First-principles data

r²SCAN+SOC run on Y5AgZn2 (space group Fmmm) finished: density of states within about 0.4 eV of the Fermi level = 1.041 states/eV per atom
PBEsol run on tetragonal Pt12WMo2 (space group I4/m) finished: density of states within about 0.4 eV of the Fermi level = 0.861 states/eV per atom, energy of mixing from MoPt4 and WPt4 in the I4/m structure = -0.249 meV/atom
r2SCAN run on orthorhombic GaPtV (space group Cmcm), point defect v_{Pt}^×, 24-atom cell finished: density of states within about 0.4 eV of the Fermi level = 0.647 states/eV per atom, net spin moment of the cell = 0.000 μB, largest spin moment on one atom = 2.023 μB
r2SCAN run on NbTi5O12 (space group C2/m) finished: density of states within about 0.4 eV of the Fermi level = 0.454 states/eV per atom
r²SCAN+SOC run on tetragonal Ga4AgAu3Y2 (space group P-4m2) finished: density of states within about 0.4 eV of the Fermi level = 0.424 states/eV per atom
optB88-vdW run on orthorhombic Ir6Zr2HfSc3 (space group Cmmm) finished: density of states within about 0.4 eV of the Fermi level = 0.617 states/eV per atom
HSE06 run on In4N3As (space group Cm), Al substituting for In (next to 4 N), 1 in 16 finished: density of states within about 0.4 eV of the Fermi level = 0.061 states/eV per atom
HSE06 run on rhombohedral Zr2Al4C5 (space group R-3m), point defect Pt_{Al} (site 2 of 2), 25% Pt finished: density of states within about 0.4 eV of the Fermi level = 0.100 states/eV per atom
r²SCAN-L run on monoclinic Zn3AlAu2Sc3 (space group Cm) finished: density of states within about 0.4 eV of the Fermi level = 0.594 states/eV per atom
r2SCAN run on monoclinic Cu2Ag7 (space group C2/m), point defect Cu_{Ag}^× (site 2 of 4), 27-atom cell (remark: doubtful) finished: density of states within about 0.4 eV of the Fermi level = 0.250 states/eV per atom
r²SCAN+rVV10 run on tetragonal AgTi2 (space group I4/mmm), point defect Fe_{Ti}, 1 in 18 finished: density of states within about 0.4 eV of the Fermi level = 0.715 states/eV per atom, spin polarisation near the Fermi level = 0.19 %, net spin moment of the cell = 4.486 μB, largest spin moment on one atom = 3.132 μB
r2SCAN run on tetragonal AgNi3Rh4 (space group P-4m2) finished: density of states within about 0.4 eV of the Fermi level = 1.502 states/eV per atom
HSE06 run on trigonal WNb3CN3 (space group P3m1), point defect B_{N} (site 1 of 3), 1 in 12 finished: density of states within about 0.4 eV of the Fermi level = 0.184 states/eV per atom
BEEF-vdW run on monoclinic Pd3Pt4Ir (space group C2/m), point defect Au_{Pd} (next to 4 Pd and 8 Pt), 1 in 12 finished: density of states within about 0.4 eV of the Fermi level = 1.447 states/eV per atom
SCAN run on trigonal Sn4InCu2Au (space group P-3m1), point defect Ni_{Cu}, 1 in 8 finished: density of states within about 0.4 eV of the Fermi level = 0.409 states/eV per atom
LDA run on cubic AlMn2Ti (space group Fm-3m) finished: density of states within about 0.4 eV of the Fermi level = 0.843 states/eV per atom, spin polarisation near the Fermi level = -63.21 %, largest spin moment on one atom = 1.603 μB, magnetocrystalline anisotropy (positive for an easy axis) = 0.000 meV/atom, magnetocrystalline anisotropy per volume (positive for an easy axis) = 0.000 MJ/m³, orbital moment of the most magnetic element = 0.044 μB